Simulation summary

* Ni at the Σ13 (510)[001] symmetric tilt grain boundary in fcc Cu, one solute atom per 0.98 nm²: RPBE (remark: the same calculation in r2SCAN missed its lab check) segregation energy from a substitutional site in bulk Cu (negative if bound) (most stable site) 0.00 eV